MnNiO₆Te (P4̄2₁m, tetragonal) by a test of r²SCAN+U's magnetic order (no splitting calculated) -> mean AM spin splitting at the HSE06 level 0.000 eV
double perovskite CoLa₂O₆Pt by a test of r²SCAN+U's magnetic order (no splitting calculated) -> mean AM spin splitting at the HSE06 level 0.000 eV
Mn₂NaSbTe (P1, triclinic) by a test of r²SCAN+rVV10's magnetic order (no splitting calculated) -> mean AM spin splitting at the HSE06 level 0.000 eV
Ni3V2O8 (Cmce) by a test of r²SCAN+U's magnetic order (no splitting calculated) -> mean AM spin splitting at the HSE06 level 0.000 eV
CoCr₂H₅ (I4mm, tetragonal) by a test of r²SCAN's magnetic order (no splitting calculated) -> mean AM spin splitting at the HSE06 level 0.000 eV
CoF₄Pd (I4₁md, tetragonal) by a study of an altermagnet's splitting in HSE06 (with r²SCAN+U's k-mesh correction) (remark: from a coarse k-mesh) -> mean AM spin splitting at the HSE06 level 0.050 eV
NaNd₂O₆Os (P2₁/c, monoclinic) by a study of an altermagnet's splitting in HSE06 (with r²SCAN's k-mesh correction) (remark: from a coarse k-mesh) -> mean AM spin splitting at the HSE06 level 0.016 eV
La2CuRuO6 (P21/c) by a test of r²SCAN's magnetic order (no splitting calculated) -> mean AM spin splitting at the HSE06 level 0.000 eV